DFT results

binary-encounter-Bethe (BEB) theory on Hartree-Fock orbitals with an ωB97M-V threshold predicts that gaseous GeH(OMe) (name: hydrido(methoxo)germanium) (remark: not checked against measurements) has a total EI cross section (10 eV) of 0.152 Å², a total EI cross section (12 eV) of 0.617 Å², a total EI cross section (15 eV) of 1.57 Å², a total EI cross section (20 eV) of 3.32 Å², a total EI cross section (30 eV) of 5.87 Å² and a total EI cross section (50 eV) of 7.81 Å².

binary-encounter-Bethe (BEB) theory on Hartree-Fock orbitals with an ωB97M-V threshold gives gaseous PCl2(NHtBu) (name: (tert-butylamino)dichlorophosphine) (remark: not checked against measurements) a total EI cross section (10 eV) of 0.105 Å², a total EI cross section (12 eV) of 0.561 Å², a total EI cross section (15 eV) of 2.30 Å², a total EI cross section (20 eV) of 7.03 Å², a total EI cross section (30 eV) of 14.1 Å² and a total EI cross section (50 eV) of 20.0 Å².

binary-encounter-Bethe (BEB) theory on Hartree-Fock orbitals with an ωB97M-V threshold gives gaseous SnH3(OMe) (name: trihydrido(methoxo)tin) (remark: not checked against measurements) a total EI cross section (10 eV) of 0.0193 Å², a total EI cross section (12 eV) of 0.253 Å², a total EI cross section (15 eV) of 1.25 Å², a total EI cross section (20 eV) of 3.33 Å², a total EI cross section (30 eV) of 6.42 Å² and a total EI cross section (50 eV) of 8.79 Å².

binary-encounter-Bethe (BEB) theory on Hartree-Fock orbitals with an ωB97M-V threshold predicts that gaseous SiH2(OSiH3) (name: dihydrido(siloxo)silicon) (remark: not checked against measurements) has a total EI cross section (10 eV) of 0.276 Å², a total EI cross section (12 eV) of 0.552 Å², a total EI cross section (15 eV) of 1.44 Å², a total EI cross section (20 eV) of 3.51 Å², a total EI cross section (30 eV) of 6.57 Å² and a total EI cross section (50 eV) of 8.77 Å².